Computed values

Formula  Symmetry  Functional  Formation energy [eV per atom]
TiMnFeSb  F-43m  r²SCAN  -0.1